Within PBE0, titanite (calcium titanium silicate) [C2/c, no. 15] is found to have a computed bandgap energy of 5.43 eV.